Computed values

near-interfacial V_O in an amorphous ZrO2/Al2O3 bilayer, both layers amorphous, mixed Al/Zr coordination (3 Al, 1 Zr), 2.0 Å inside a-Al2O3 from interface 2 / HISS (remark: one site in one model; a metastable level in HSE06; includes a wider rearrangement of the stack; not converged with the cell's size; a lower structure may be missing; the same calculation in HSE06 missed its lab check) / +2/+1 trap level above the valence band edge of amorphous ZrO2 5.18 eV